First-principles data

orthorhombic PdPtZr2Si2 (Pmn21, #31)
functional: r2SCAN
volume: 16.4 Å³/atom

hexagonal Hf2OSe (P63/mmc, #194)
functional: SCAN+rVV10
remark: doubtful: it includes the strain energy of another functional's geometry
enthalpy of formation: -1.64 eV per atom

Rb2Ba2AsSb (P4mm)
functional: r2SCAN
remark: doubtful
hole conductivity effective mass (directional harmonic mean): 1.257 m_0

tetragonal SnCoCa (P4/nmm, #129)
functional: PBEsol
volume: 21.5 Å³/atom